Calculated properties

β-(Al$_{0.125}$Ga$_{0.875}$)$_{2}$O$_{3}$/β-(In$_{0.125}$Ga$_{0.875}$)$_{2}$O$_{3}$ heterojunction, pseudomorphic on β-Al$_{0.5}$Ga$_{1.5}$O$_{3}$(010) / a dielectric-dependent hybrid+SOC / band offset CBM(second layer) − CBM(first layer) -0.506 eV / computed bandgap of the first layer 5.378 eV / computed bandgap of the second layer 4.894 eV
Fm-3m ZrO2(110) on Cmc21 BaMgF4(010) / r²SCAN+rVV10 / work per unit area to separate the interface into two free surfaces 0.90 J/m2 / closest atomic contact across the interface 2.22 Å / interface dipole barrier -0.01 eV
film of amorphous Tm$_{0.9}$Ta$_{0.1}$O$_{1.6}$ on GaN / r²SCAN with hybrid band edges (remark: a learned potential made the glass; 4f levels left out) / valence-band offset ΔE$_{v}$ (barrier for holes from the semiconductor into the insulator) 1.161 eV
monoclinic CuAl(11$\bar{2}$)/monoclinic TaSe$_{3}$(001) junction / r²SCAN+rVV10 / work per unit area to separate the interface into two free surfaces 1.14 J/m2 / closest atomic contact across the interface 2.38 Å / contact potential -1.25 eV
substitutional N on the Si site at the Er$_{3}$Si$_{5}$(11$\bar{2}$1)/Si(001) interface, 1.69 x 10^14 cm^-2 / r2SCAN (remark: another sort of site lies lower; a lone dopant may differ; an idealized interface; this method failed its lab check) / electron SBH 0.55 eV / barrier height for hole injection from the contact 0.23 eV
PbSn$_{0.25}$Ti$_{0.75}$O$_{3}$/KTaO$_{3}$ heterojunction, pseudomorphic on GdScO$_{3}$(001) / a dielectric-dependent hybrid+SOC (remark: this method failed a lab check: barrier for electrons) / band offset CBM(second layer) − CBM(first layer) 0.180 eV
amorphous Al$_{2}$O$_{3}$/Sb$_{3}$Si interface / r2SCAN (remark: a learned potential made the glass; this method failed a lab check: effective work function on HfO₂) / effective work function (EWF) 4.557 eV
tetragonal TiAl$_{3}$(001)/orthorhombic BaNb$_{2}$O$_{6}$(021) junction / r²SCAN+rVV10 / closest atomic contact across the interface 1.87 Å / interface dipole barrier 1.19 eV
SiO$_{2}$(001) (I$\bar{4}$2d)/cubic Cu$_{3}$NbSe$_{4}$(100) junction / r²SCAN+rVV10 / work per unit area to separate the interface into two free surfaces 0.43 J/m2 / closest atomic contact across the interface 1.90 Å / interface dipole barrier 1.41 eV
scheelite CaWO$_{4}$(001)/monoclinic HfSe$_{3}$(001) heterostructure / r²SCAN+rVV10 with HSE06 band edges / band offset VBM(film) − VBM(substrate) -2.61 eV / band offset CBM(film) − CBM(substrate) 2.14 eV
Y$_{5}$Si$_{3}$ on a Si(111) substrate, with interfacial La / r2SCAN / interfacial energy -0.01 J/m2
Ti2Cu3 on Si(001) / r2SCAN / interfacial energy -0.29 J/m2
CaHf$_{0.75}$Ti$_{0.25}$O$_{3}$/BiSc$_{0.5}$In$_{0.5}$O$_{3}$ heterojunction, pseudomorphic on CaHf$_{0.75}$Ti$_{0.25}$O$_{3}$(001) / a dielectric-dependent hybrid+SOC (remark: this method failed a lab check: barrier for electrons) / band offset CBM(second layer) − CBM(first layer) -0.209 eV
R3m MoS2(0001) on Fm-3m CeO2(111) / r²SCAN+rVV10 with HSE06 band edges / band offset VBM(film) − VBM(substrate) 1.31 eV / band offset CBM(film) − CBM(substrate) -0.75 eV
rhombohedral BiFeO$_{3}$(11$\bar{2}$0)/cubic Cu$_{3}$TaS$_{4}$(110) heterostructure / r²SCAN+rVV10 with HSE06 band edges / band offset VBM(film) − VBM(substrate) -1.45 eV / band offset CBM(film) − CBM(substrate) -0.92 eV
cubic CuBr(100)/tetragonal InGaP$_{2}$(001) [zincblende (100)] heterostructure, lattice match 4 / r²SCAN+rVV10 with dielectric-dependent hybrid r²SCAN band edges (remark: not checked against measurements) / band offset VBM(film) − VBM(substrate) 0.06 eV / band offset CBM(film) − CBM(substrate) 0.83 eV
bcc Cr(100) contact on tetragonal AgGaS$_{2}$(101) / r²SCAN+rVV10 with HSE06 band edges (remark: this method failed a lab check: a barrier's change between two metals on one substrate) / Schottky barrier to the conduction band 0.96 eV / Schottky barrier to the valence band 1.31 eV
H interstitial at the NiGe(001)/Ge(001) interface, 1.03 x 10^14 cm^-2 / HSE06 (remark: the Fermi level reaches a band edge; an idealized interface; the same calculation in r2SCAN failed its lab check) / electron SBH 0.72 eV / barrier height for hole injection from the contact 0.02 eV
tetragonal InGaAs$_{2}$(001) [zincblende (100)]/cubic ZnSe(100) heterostructure, lattice match 2 / HSE06 (remark: not checked against measurements) / band offset VBM(film) − VBM(substrate) 0.64 eV / band offset CBM(film) − CBM(substrate) -1.12 eV
orthorhombic PtSi(100)/cubic InAs(110) junction / r²SCAN+rVV10 / closest atomic contact across the interface 2.30 Å / interface dipole barrier 0.49 eV
Pm-3n Mo3Ge(111) on C2/c Y2SiO5(10-1) / r²SCAN+rVV10 with HSE06 band edges (remark: this method failed a lab check: a barrier's change between two metals on one substrate) / Schottky barrier to the conduction band 2.38 eV / Schottky barrier to the valence band 4.18 eV
cubic LiBr(110)/monoclinic ZnSiO$_{3}$(110) heterostructure / r²SCAN+rVV10 with HSE06 band edges / band offset VBM(film) − VBM(substrate) 1.32 eV / band offset CBM(film) − CBM(substrate) 1.90 eV
F-43m GaAs(110) on F-43m BP(110) / r²SCAN+rVV10 with HSE06 band edges / band offset VBM(film) − VBM(substrate) 0.02 eV / band offset CBM(film) − CBM(substrate) -0.63 eV
Lu on AlSb(001) / r²SCAN with HSE06 band edges (remark: this method failed a lab check: a barrier's change between two contacts on one III–V crystal; this method failed a lab check: a barrier's change between two nitrides or other such compounds on Si or Ge) / Schottky barrier to the conduction band 0.83 eV / Schottky barrier to the valence band 0.74 eV